Calculated properties

Calculations on neutral V_{Si} in willemite-II silicon nitride (28-atom cell) with GGA-PBE yield a total magnetic moment per cell of 4 μ_B and a largest local spin magnetic moment μ_spin of 0.233 μ_B.
Calculations on a two-dimensional (2D) nanosheet of BrMoTe₄ [P1̄, #2] (1 layer) with rVV10 yield an E_f of -0.15 eV per atom.
With GGA-PBEsol, we obtain for Ge₂PbSi [P3m1, #156] a density of states within about 0.2 eV of the Fermi energy of 0.208 states/eV per atom.
With HSE06@PBE, we obtain for a (001)-oriented surface of scheelite-type hafnium silicate [I4₁/a, #88] (10.5 Å film) a computed band gap of 6.55 eV. Experimentally, bulk HfSiO4 (amorphous) has a band gap of 6.0 eV.
With GGA-PBEsol, we obtain for a (001)-oriented surface of NiSi (nickel monosilicide) [Pmmn, #59] (9.4 Å film) an average distance from each atom to its closest neighbor of 2.337 Å, a film thickness measured between the outermost atomic centers of 7.867 Å and a shortest nearest-neighbor distance of 2.336 Å.
With LAK, we obtain for MnO [R-3m] a largest local spin magnetic moment μ_spin of 4.450 μ_B. In the lab, it shows an ordered moment of 4.45 μB (AF rB1 (rhombohedrally distorted B1), for Mn).
Calculations on Al₂O₃ (alumina) [R3m, #160] with SCAN (remark: doubtful: it includes the strain energy of another functional's geometry) yield an E_f of -3.32 eV per atom. As measured, Al2O3 (phase not stated) has a formation enthalpy of -1676 kJ/mol, or -3.474 eV/atom (298.15 K).
Calculations on the (001) surface of TiNiSi2 [Pmmn] (14.5 Å film) with GGA-PBEsol yield an average distance from each atom to its closest neighbor of 2.360 Å, a film thickness measured between the outermost atomic centers of 12.66 Å and a shortest nearest-neighbor distance of 2.282 Å.